crystal & space group & system & theory & remark & substitution energy E$_{sub}$ [eV] \\
\hline
LiPd$_{2}$Sn & Fm$\bar{3}$m & point defect Au$_{Pd}$, 1 out of 16 & AM05 & doubtful: it includes the strain energy of another functional's geometry & 0.63 \\
Al$_{2}$SeS & P$\bar{6}$m2 & point defect Pb$_{Al}$ (next to 1 Al and 3 S), 1 out of 16 & PET-OMat-S (machine-learned potential) & doubtful: it includes the strain energy of another functional's geometry & 1.64 \\
InAlPAs & P3m1 & point defect Ga$_{Al}$ (site 1 of 3), 1 out of 9 & RPBE & doubtful: it includes the strain energy of another functional's geometry & 0.38 \\
manganese dioxide & P4$_{2}$nm & point defect Fe$_{Mn}$, 1 out of 12 & PBE & - & 1.52 \\
SnGe2SiO8 & Cmm2 & Bi substituting for Ge (site 1 of 2), 1 in 4 & MACE-MPA-0 (machine-learned potential) & - & 3.33 \\
sodium tetraiodoaluminate & Pnma & point defect Mg$_{Na}$, 1 out of 4 & PBEsol & - & 2.16 \\
NaInS$_{2}$ & R$\bar{3}$m & point defect Cl$_{S}$, 1 out of 14 & PBE & doubtful: it includes the strain energy of another functional's geometry & -0.16 \\
WMoTe$_{4}$ & P$\bar{6}$m2 & point defect I$_{Te}$ (next to 3 Mo), 1 out of 16 & rev-vdW-DF2 & - & 0.63 \\